First-principles data

At the DFT (PBEsol) level, GaScN2 [P-6m2] shows a formation energy of -1.08 eV per atom.

According to DFT (r2SCAN), ScGa2Al3N6 [Cm] has a formation energy of -1.30 eV per atom.

At the PW91 level, LuInO3 [I4/mcm] (remark: doubtful: it includes the strain energy of another functional's geometry) shows a formation energy of -2.19 eV per atom.

According to DFT (PBE), HfZrTi2Se8 [Amm2] has a formation energy of -0.89 eV per atom.

According to DFT (PBE), a sheet of TiReS2Se2 (remark: doubtful: it includes the strain energy of another functional's geometry) has a formation energy of -0.77 eV per atom.

At the SevenNet-0 (machine-learned potential) level, Ce2GdO3 [P-3m1] shows a formation energy of -2.91 eV per atom.

According to DFT (PBE), CaMnSe3 [I4/m] (remark: not the ground state) has a formation energy of -0.90 eV per atom.

According to SCAN, Pt3Se4Te2 [P-3m1] (remark: doubtful: it includes the strain energy of another functional's geometry) has a formation energy of -0.46 eV per atom.